H$_3$PO$_4$-assisted water attack on the H-rich nitride or polysilazane model cluster SiH$_2$(NH$_2$)-NHSiH$_3$ in the aqueous phase with rupture of the Si–N bond, 3 additional explicit waters, etchant concentration 1 mol/L, associative mechanism, alternative to the lowest-energy path located; LC-ωPBE-D3(BJ)/SMD//B3LYP-D4 (remark: this method missed its lab check; rough, as a constrained structure stands in for a saddle; ωB97M-V's Si-N barriers are far below those from measured etch rates); ΔG‡(25 °C, largest rise from reactants or any earlier minimum): 34.4 kJ/mol